Within r2SCAN, a Co-site vacancy paired with interstitial Nb in cubic CoSi₂ (Fm-3m) (in a hole beside the vacant site) is found to have a relaxation volume V_rel calculated with a supercell of 192 lattice sites of 15.6 Å³, a distance from the point-defect atom to the closest silicon atom of 2.48 Å, a distance from the Nb defect atom to the center of the vacant site of 2.63 Å and a Bader charge on the Nb point-defect atom of 0.88 e.

the decomposition of surface-bound CH₃OH to surface-bound CH₃O and H on Ir(111) with 7.8 coadsorbed Cl atoms per nm² (1.03 nm² cell) was studied in harmonic transition-state theory on RPBE//rev-vdW-DF2 (remark: the layer rearranges into a higher form than its reference, and a lower one may exist; the search may have missed a lower arrangement of the layer), where its base-10 logarithm of the per-site reverse rate constant in s⁻¹ at 300 °C and unit coverages equals 9.3 and its log₁₀ of the reaction probability per gas-surface collision at 300 °C, without blocking by the layer equals -20.4.